First-principles data

Within r2SCAN+rVV10, the reaction C2F3O2* + H2 → CF3COOH + H* at a full inhibitor layer of CF3COOH (bound by CF3COOH + OH* → C2O2F3* + H2O; 3.6 per nm²) on amorphous Al$_{2}$O$_{3}$ with 7.2 OH/nm² (surface cell area 1.11 nm²) (remark: one patch of a glass that a learned potential made; the slab has a lower form) is found to have a d$_{TS}$(H–O) of the bond formed in the reaction of 1.15 angstrom, a d$_{TS}$(H–Al) of the bond formed in the reaction of 1.76 angstrom, an interatomic H–H distance at the TS for a bond that breaks of 1.05 angstrom, an O–Al separation at the saddle point for the bond that breaks of 2.30 angstrom, a TS imaginary frequency (lower bound) of 279 1/cm and a zero-point vibrational energy (ZPVE) correction to the transition-state energy vs separated reactants of 0.13 eV.

the Cs + Pb system (two neutral atoms in free space) (zero of energy at infinitely separated atoms, lowest electronic state obtained) was studied in scalar-relativistic MP2 (remark: not checked against measurements), where its interatomic potential energy U(r) at r = 1 Å equals 398.1 eV and its interatomic potential energy U(r) at r = 1.1 Å equals 259.7 eV.

Within PBEsol, polar orthorhombic (Pca21) ZrO$_{2}$ with Sc on 3.12% of the cation sites and Ta on 3.12% of the cation sites (unstressed, disorder represented by a single Zr$_{30}$ScTaO$_{64}$ quasirandom cell) (remark: not checked against measurements) is found to have a K$_{VRH}$ of 206 GPa and a G$_{H}$ of 103 GPa.

The reaction Si-H* + BCl3 → Si-Cl* + BHCl2 on Si(100)-(2×1), with one H on each dimer atom (1.18 nm² cell) was studied in r2SCAN+rVV10, where its newly formed Si-Cl bond length in the product equals 2.08 angstrom.

the reaction Ru(chd)(CO)* → Ru(CO)* + chd* on Ru/Si-terminated CsCl-type RuSi(110) (chd: 1,3-cyclohexadiene) was studied in harmonic transition-state theory on r2SCAN+rVV10//rev-vdW-DF2 (remark: the same calculation in rev-vdW-DF2 missed its lab check on barriers; the path may rise further; only an estimate, as no saddle converged), where its 200 °C forward rate constant, log10(k/s⁻¹) equals -5.4, its 300 °C forward rate constant, log10(k/s⁻¹) equals -2.2, its 400 °C forward rate constant, log10(k/s⁻¹) equals 0.0 and its log10 of the site-normalized backward rate constant in s⁻¹ at unit coverages, 300 °C equals 6.3.

Within r2SCAN + T-matrix and Boltzmann transport, Y at the In position (YIn) in ZnInGaO$_{4}$ [R3m] (ordered host, 1×10²⁰ defects per cm³ in charge state 0) (remark: this method missed its lab check; the real, disordered material conducts heat much less well) is found to have an average inverse relaxation time for phonon-defect scattering at 0.5 THz (mass term only) of 0.00078 ns⁻¹, an average inverse relaxation time for phonon-defect scattering at 1 THz (mass term only) of 0.012 ns⁻¹, an average inverse relaxation time for phonon-defect scattering at 1.5 THz (mass term only) of 0.067 ns⁻¹, an average inverse relaxation time for phonon-defect scattering at 2 THz (mass term only) of 0.19 ns⁻¹, an average inverse relaxation time for phonon-defect scattering at 3 THz (mass term only) of 11 ns⁻¹ and an average inverse relaxation time for phonon-defect scattering at 4 THz (mass term only) of 4.8 ns⁻¹.

the perovskite polymorph of SrTiO$_{3}$ (epitaxial (001) film fully strained on LaNiO$_{3}$, I4cm phase) was studied in r2SCAN+rVV10 (remark: not checked against measurements), where its O-projected weight of the valence band edge equals 0.96 and its fractional contribution of titanium to the conduction band edge equals 0.95.

Within PBEsol, grain boundary diffusion of Fe along the Σ5 (310)[001] symmetric tilt grain boundary in fcc Cu (remark: the same calculation in r2SCAN missed its lab check) is found to have a migration energy of the substitutional iron–copper vacancy complex along [001] of 0.66 eV, a migration energy of the substitutional iron–copper vacancy complex along [1$\bar{3}$0] of 0.86 eV, a migration energy of the Fe interstitial or interstitialcy along [001] of 0.52 eV and a migration energy of the Fe interstitial or interstitialcy along [1$\bar{3}$0] of 0.89 eV.

Within HSE06 on r2SCAN+rVV10 geometries, N_O at the 180° domain wall on (010) in polar orthorhombic HfO$_{2}$ (space group Pca2_1) (with the tetragonal pattern reversed and the polar layers in register, which is locally Pbca, charge -1, defect at (0.25, 0.25, 0.25) of the non-polar parent's cell, 4-fold O site, one defect per 53 Å² of wall, wall moving with oxygen staying in its cation tetrahedron) (remark: not checked against measurements; uncorrected for its images' field, which can attract the wall) is found to have a barrier to the wall stepping through the defect in the more favourable direction of 2.089 eV, a domain-wall step barrier through the defect, harder direction of 2.094 eV, an overall activation energy for the domain wall to cross the defect, easier direction of 2.089 eV and a maximum cumulative energy rise as the domain wall passes the defect, harder direction of 2.094 eV.

The As interstitial (As$_{\mathrm{i}}$) in diamond (C) (q = +2, 1 unpaired spin, without phonon-carrier scattering) was studied in PBEsol (partly with r2SCAN force constants) + T-matrix and Boltzmann transport (remark: the same calculation in r2SCAN missed its lab check on dopants that give free carriers; leaves out scattering by the defect's spin or reorientation; from a small supercell, whose images affect the defect strongly), where its threshold defect concentration (10% decrease in lattice thermal conductivity κ$_{lat}$, 300 K) equals 7.4e+17 cm^-3 and its threshold defect concentration (50% decrease in lattice thermal conductivity κ$_{lat}$, 300 K) equals 1.1e+19 cm^-3.

Within optB86b-vdW, 2L-HfSe$_{2}$ (antiparallel, AbC AcB → AbC BaC sliding) (1 GPa pressure applied perpendicular to the layers, first letter is the lowest site, anion sites in capitals) (remark: not checked against measurements; sensitive to the choice of valence shells) is found to have a sliding barrier ΔE of 19.10 meV per unit cell, an interlayer sliding barrier per unit area of 1.587 meV/Å² and an interlayer shear strength of 371 MPa.

gaseous ReO(OMe)⁺ (quartet, cation of: methoxooxorhenium) was studied in ωB97X-D3(BJ), where its shortest centre–ligand Re–O bond distance equals 1.657 angstrom, its largest Re–O separation between centre and ligand equals 1.792 angstrom and its θ(O–Re–O) equals 141 deg.